Zn2Na2Si2O7 [Ama2, No. 40] by DFT-r2SCAN -> lattice thermal conductivity in its best direction at 300 K by the Boltzmann equation in r2SCAN 2.98 W/(m K)
NdRbTe4 [P4/nbm, No. 125] by DFT-r2SCAN -> lattice thermal conductivity in its best direction at 300 K by the Boltzmann equation in r2SCAN 1.41 W/(m K)
InMg2SbO6 [R3, No. 146], temperature: 300, grain: 20 by DFT-r2SCAN -> lattice thermal conductivity in its best direction at 300 K by the Boltzmann equation in r2SCAN 10.53 W/(m K), mean lattice thermal conductivity with one isotope of each element at 300 K by the Boltzmann equation in r2SCAN 10.36 W/(m K), share of the heat-carrying phonons' scattering that is by four-phonon collisions at 300 K by the Boltzmann equation in r2SCAN 4.0 %, free path beyond which half of the heat is carried at 300 K by the Boltzmann equation in r2SCAN 86.6 nm, lattice thermal conductivity along a at 300 K by the Boltzmann equation in r2SCAN 10.20 W/(m K), lattice thermal conductivity along b at 300 K by the Boltzmann equation in r2SCAN 10.20 W/(m K)
magnesium thioaluminate [Pnma, No. 62] by r2SCAN+rVV10 -> lattice thermal conductivity in its best direction at 300 K by the Boltzmann equation in r2SCAN 7.94 W/(m K)